First-principles data

crystal; symmetry; case; theory; remark; result
Pb2SnS2Te; I4/mmm; -; DFT (PBEsol); -; formation energy from the elements -0.42 eV/atom
ZnInPO; Pmc2_1; -2.25% uniaxial deformation along [100]; hybrid DFT (HSE06); doubtful; calculated energy gap 0.26 eV
anti-K2NiF4-type Ca4Bi2O; -; under biaxial strain of +4.5% in the (100) plane; hybrid DFT (HSE06); -; mean atomic volume 28.5 Å³ per atom
MgRh4CoGa2; P4/mmm; +1.2% shear strain between [001] and [110]; hybrid DFT (HSE06); -; net magnetic moment μ 0.40 Bohr magnetons per atom